Computed values

- a-SiO2 (4.1 OH/nm²), reaction O-H* + MoO2Cl2 → O-MoO2Cl* + HCl at a full inhibitor layer of aniline (bound by aniline + OH* → C6H6N* + H2O; 3.4 per nm²), less one molecule per cell,, 1.45 nm² surface unit cell, gas-phase pressure of 10 Pa: transition-state theory on HSE06-D3(BJ)//r2SCAN+rVV10 (remark: not checked against measurements; one patch of a glass that a learned potential made; the slab has a lower form; with estimated vibrations) log10 of the net rate per site in s⁻¹ at 250 °C, for this reaction in the absence of competing ones -3.1, log10 of the net rate per site in s⁻¹ at 400 °C, for this reaction in the absence of competing ones -2.4, log10 of the net rate per site in s⁻¹ at 550 °C, for this reaction in the absence of competing ones -2.0
- pristine (100) surface of TiN, reaction [C4H9S]* + ZrCl4 → Cl* + [C4H9S]ZrCl3* at a full inhibitor layer of butanethiol (bound by BuSH → C4H9S* + ½ H2; 5.6 per nm²), less one molecule per cell,, 1.78 nm² surface unit cell, gas-phase pressure of 10 Pa: transition-state theory on rev-vdW-DF2//r2SCAN+rVV10 (remark: not checked against measurements; from a constrained structure, not a true saddle; in the adsorbed product the ligand only bridges to the surface; its electronic state is in doubt; other bonds change too; the reference layer relaxed to a lower form; with estimated vibrations) log10 of the net rate per site in s⁻¹ at 150 °C, for this reaction in the absence of competing ones -12.8, log10 of the net rate per site in s⁻¹ at 250 °C, for this reaction in the absence of competing ones -10.6, log10 of the net rate per site in s⁻¹ at 350 °C, for this reaction in the absence of competing ones -9.1
- non-crystalline Si3N4 with 4.3 surface NH2 and 4.3 surface NH per square nanometer, reaction [C2H3O2]* + Mo(C6H6)2 → [C2H3O2]Mo(C6H6)* + C6H6 at a full inhibitor layer of acetic acid (bound by AcOH + NH2* → C2H3O2* + NH3; 4.3 per nm²), less one molecule per cell,, 1.16 nm² surface unit cell, gas-phase pressure of 10 Pa: transition-state theory on ωB97M-V//r2SCAN+rVV10 (remark: not checked against measurements; a structure isn't fully relaxed; from a constrained structure, not a true saddle; its edge-sharing tetrahedra may be unusually reactive; one patch of a glass that a learned potential made; the separated products may be too high; the slab has a lower form; the true top may be higher; with estimated vibrations) log10 of the net rate per site in s⁻¹ at 150 °C, for this reaction in the absence of competing ones 1.0, log10 of the net rate per site in s⁻¹ at 250 °C, for this reaction in the absence of competing ones 0.8, log10 of the net rate per site in s⁻¹ at 350 °C, for this reaction in the absence of competing ones 0.6
- bare tungsten(110), reaction MoCl5 → MoCl4* + Cl* at a full inhibitor layer of 1,2,4-triazole (bound by triazole → C2H3N3*; 2.7 per nm²), 1.48 nm² surface unit cell, gas-phase pressure of 10 Pa: transition-state theory on r2SCAN+rVV10 (remark: not checked against measurements; an unconfirmed saddle; the inhibitors move aside, over an unknown barrier; with estimated vibrations) log10 of the net rate per site in s⁻¹ at 250 °C, for this reaction in the absence of competing ones 4.1, log10 of the net rate per site in s⁻¹ at 400 °C, for this reaction in the absence of competing ones 4.1, log10 of the net rate per site in s⁻¹ at 550 °C, for this reaction in the absence of competing ones 4.0
- a-HfO2 (6.7 OH/nm²), reaction OH* + Hthd → thd* + H2O (Hthd = 2,2,6,6-tetramethyl-3,5-heptanedione (enol)), 2.39 nm² surface unit cell, gas-phase pressure of 10 Pa: transition-state theory on rev-vdW-DF2//r2SCAN+rVV10 (remark: this method missed its lab check on sticking probabilities; no saddle was found; one patch of a glass that a learned potential made; other bonds change too; with estimated vibrations) log10 of the net rate per site in s⁻¹ at 150 °C, for this reaction in the absence of competing ones 3.8, log10 of the net rate per site in s⁻¹ at 250 °C, for this reaction in the absence of competing ones 3.7, log10 of the net rate per site in s⁻¹ at 350 °C, for this reaction in the absence of competing ones 3.3, log10 of the net rate per site in s⁻¹ at 450 °C, for this reaction in the absence of competing ones 3.0
- a-Al2O3 (7.2 OH/nm²), reaction OH* + triazole → C2H2N3* + H2O (triazole = 1,2,4-triazole), 1.11 nm² surface unit cell, gas-phase pressure of 10 Pa: transition-state theory on rev-vdW-DF2//r2SCAN+rVV10 (remark: this method missed its lab check on sticking probabilities; a lower path may exist; includes a surface proton's move; one patch of a glass that a learned potential made; other bonds change too; the slab has a lower form) log10 of the net rate per site in s⁻¹ at 150 °C, for this reaction in the absence of competing ones -4.1, log10 of the net rate per site in s⁻¹ at 250 °C, for this reaction in the absence of competing ones -0.9, log10 of the net rate per site in s⁻¹ at 350 °C, for this reaction in the absence of competing ones -0.6, log10 of the net rate per site in s⁻¹ at 450 °C, for this reaction in the absence of competing ones -0.6
- bare ruthenium(0001), reaction RuO4 → RuO3* + O* at a full inhibitor layer of HCOOH (bound by HCOOH → CHO2* + ½ H2; 7.6 per nm²), less one molecule per cell,, 1.57 nm² surface unit cell, gas-phase pressure of 10 Pa: transition-state theory on optB88-vdW//r2SCAN+rVV10 (remark: not checked against measurements; its electronic state is in doubt; the inhibitors move aside, over an unknown barrier; the product can fall back, so it assumes a further step that takes 1 s; with estimated vibrations) log10 of the net rate per site in s⁻¹ at 150 °C, for this reaction in the absence of competing ones -5.3, log10 of the net rate per site in s⁻¹ at 250 °C, for this reaction in the absence of competing ones -4.2, log10 of the net rate per site in s⁻¹ at 350 °C, for this reaction in the absence of competing ones -3.5